First-principles data

Task: estimate the DFT-LDA result for a neutral V$_{\mathrm{Zn}}$ center (site 3 of 3) in Zn$_6$S$_2$Se$_3$Te [P$\bar{4}$m2, No. 115] (24-atom cell) (remark: doubtful).
Answer: total magnetic moment per cell 0.464 μB and largest atomic spin magnetic moment 0.096 μB

Q: What does r²SCAN give for a Ru$_{\mathrm{Mo}}$ center (site 2 of 2) in β′-MoO$_3$ [P2$_1$/c, No. 14] (1 in 8)?
A: The total magnetic moment per cell is 2 μB.

Task: estimate the LAK result for a neutral V$_{\mathrm{N}}$ center in RbC$_2$N$_2$I$_3$ [Pmmn, No. 59] (32-atom cell).
Answer: total magnetic moment per cell 1 μB

Task: estimate the r2SCAN+rVV10 result for a neutral V$_{\mathrm{Ca}}$ center (site 5 of 5) in Ca$_5$MnP$_4$ [Cm, No. 8] (30-atom cell) (remark: not the ground state).
Answer: total magnetic moment per cell 13 μB and largest atomic spin magnetic moment 4.162 μB

Task: estimate the mBEEF result for a neutral V$_{\mathrm{Zr}}$ center in Ra$_2$ZrSnO$_6$ [Fm$\bar{3}$m, No. 225] (40-atom cell).
Answer: total magnetic moment per cell 4 μB and largest atomic spin magnetic moment 0.316 μB

Task: estimate the r²SCAN result for Ge substituting for Si (next to 3 Fe and 6 Ti) in TiFeSi [P-62m] (1 in 9).
Answer: total magnetic moment per cell 8.469 μB and largest atomic spin magnetic moment 1.357 μB

Task: estimate the optPBE-vdW result for a neutral V$_{\mathrm{Bi}}$ center (site 2 of 3) in Bi$_3$SbSeTe$_5$ [Cm, No. 8] (30-atom cell) (remark: doubtful: the moment doesn't fit the electron count, so bands are partly filled on this k-mesh).
Answer: total magnetic moment per cell 0.522 μB and largest atomic spin magnetic moment 0.073 μB

Q: What does HSE give for a neutral H$_{\mathrm{i}}$ center in MnZn$_2$O$_3$ [Cc, No. 9] (36-atom cell) (remark: doubtful)?
A: The total magnetic moment per cell is 0.250 μB and the largest atomic spin magnetic moment is 4.487 μB.

Task: estimate the r²SCAN result for a W$_{\mathrm{Co}}$ center in Mn$_2$CoAl [F$\bar{4}$3m, No. 216] (12.5% W) (remark: doubtful).
Answer: total magnetic moment per cell 61 μB and largest atomic spin magnetic moment 3.660 μB

Q: What does DFT-LDA give for an As$_{\mathrm{O}}$ center in CsK$_4$CuO$_2$Se [P4/mmm, No. 123] (1 in 8)?
A: The total magnetic moment per cell is 1 μB and the largest atomic spin magnetic moment is 0.476 μB.

Q: What does r²SCAN give for an Y$_{\mathrm{Hf}}$ center (site 1 of 2) in Hf$_3$GeO$_8$ [P2/m, No. 10] (1 in 6)?
A: The total magnetic moment per cell is 1 μB and the largest atomic spin magnetic moment is 0.768 μB.

Q: What does r²SCAN give for an Ag$_{\mathrm{In}}$ center in InN (1 in 18)?
A: The total magnetic moment per cell is 2.074 μB and the largest atomic spin magnetic moment is 0.379 μB.

Task: estimate the rVV10 result for a Cl$_{\mathrm{O}}$ center in MoOBr$_4$ [I4, No. 79] (1 in 5).
Answer: total magnetic moment per cell 0.975 μB and largest atomic spin magnetic moment 0.258 μB

Task: estimate the HSE result for a Eu$_{\mathrm{Rb}}$ center (next to 8 Rb and 6 Sb) in Rb$_5$CuSb$_2$ [R$\bar{3}$m, No. 166] (1 in 20).
Answer: total magnetic moment per cell 8 μB and largest atomic spin magnetic moment 7.095 μB

Task: estimate the PBEsol+SOC result for an Ag$_{\mathrm{Cu}}$ center in Mg$_5$CuO$_6$ [C2/m, No. 12] (1 in 4) (remark: doubtful: a missing or small moment may come from starting with too little spin, or none).
Answer: total magnetic moment per cell 2.07 μB

Task: estimate the r²SCAN result for a neutral H$_{\mathrm{i}}$ center in CsNbP$_2$O$_8$ [C2/m, No. 12] (36-atom cell).
Answer: total magnetic moment per cell 1 μB and largest atomic spin magnetic moment 0.241 μB

Q: What does r²SCAN give for a Bi$_{\mathrm{S}}$ center (site 1 of 2) in InPS$_2$Se$_2$ [P1, No. 1] (1 in 12)?
A: The total magnetic moment per cell is 1 μB and the largest atomic spin magnetic moment is 0.319 μB.

Task: estimate the r2SCAN+D3(BJ) result for a Sb$_{\mathrm{Cd}}$ center in CdZn$_4$SeTe$_4$ [Cm, No. 8] (1 in 5).
Answer: total magnetic moment per cell 1 μB and largest atomic spin magnetic moment 0.336 μB

Q: What does r2SCAN+rVV10 give for N substituting for S in SrS2 [C2/c] (1 in 16)?
A: The total magnetic moment per cell is 1 μB and the largest atomic spin magnetic moment is 0.473 μB.

Task: estimate the GGA-PBEsol result for Gd substituting for Hf in cotunnite HfO2 [Pnma] (25% Gd).
Answer: total magnetic moment per cell 6 μB and largest atomic spin magnetic moment 6.787 μB

Q: What does GGA-PBEsol give for Mn substituting for Sn in Ca2SnO4 [Pbam] (1 in 8)?
A: The total magnetic moment per cell is 3 μB and the largest atomic spin magnetic moment is 2.599 μB.

Q: What does GGA-PBEsol give for a Cd$_{\mathrm{In}}$ center in Ba$_2$RuInO$_6$ [Fm$\bar{3}$m, No. 225] (1 in 4) (remark: not the ground state)?
A: The total magnetic moment per cell is 11 μB and the largest atomic spin magnetic moment is 1.596 μB.

Task: estimate the r2SCAN+rVV10 result for Ag substituting for Zn in Mg5ZnO6 [P4/mmm] (1 in 4) (remark: doubtful: the moment doesn't fit the electron count, so bands are partly filled on this k-mesh).
Answer: total magnetic moment per cell 0.750 μB and largest atomic spin magnetic moment 0.290 μB

Task: estimate the r2SCAN+D3(BJ) result for a Si$_{\mathrm{P}}$ center (next to 2 Al and 2 B) in GaAl$_3$B$_2$P$_6$ [C2, No. 5] (1 in 18).
Answer: total magnetic moment per cell 1 μB and largest atomic spin magnetic moment 0.157 μB